[GGA-PBEsol] tetragonal Sr8Co3MnGa4As4O12 (P-42m, tetragonal): formation energy = -1.95 eV per atom
[r²SCAN+rVV10] orthorhombic La4AsO2 (Cmcm, orthorhombic): formation energy = -2.22 eV per atom
[r²SCAN+rVV10] monoclinic YRu3P4 (P2_1/c, monoclinic): formation energy = -0.89 eV per atom
[r²SCAN] orthorhombic NaRuO3 (Imma, orthorhombic): formation energy = -1.37 eV per atom
[PBE0] NiTeO4 (Pnc2): formation energy = -1.12 eV per atom
[r²SCAN] Ba2MoN2 (Pnma): formation energy = -0.71 eV per atom
[GGA-PBEsol] Ta2ReC2 (I4/mmm): formation energy = -0.46 eV per atom
[r²SCAN] ScIn3N4 (P63mc): formation energy = -0.54 eV per atom